## 2H-MoTe2 (P63/mmc), Sn on Mo's site
r2SCAN+rVV10 results
remark: this charge state isn't settled
distance from the Sn atom to its nearest neighbour, Te (charge +1): 2.86 Å
displacement of the Sn atom from the lattice site (charge +1): 0.08 Å
distance from the Sn atom to its nearest neighbour, Te (charge 0): 2.85 Å
displacement of the Sn atom from the lattice site (charge 0): 0.10 Å

## rhombohedral Bi2Te3 (R-3m), Sn on Te's site, on the 6c site with 3 Bi + 2 Te neighbours at a mean 3.36 Å
HSE06 hybrid DFT results
distance from the Sn atom to its nearest neighbour, Te (charge +4): 2.84 Å
displacement of the Sn atom from the lattice site (charge +4): 1.92 Å
distance from the Sn atom to its nearest neighbour, Te (charge 0): 2.98 Å
displacement of the Sn atom from the lattice site (charge 0): 0.54 Å
distance from the Sn atom to its nearest neighbour, Bi (charge -1): 3.07 Å
displacement of the Sn atom from the lattice site (charge -1): 0.45 Å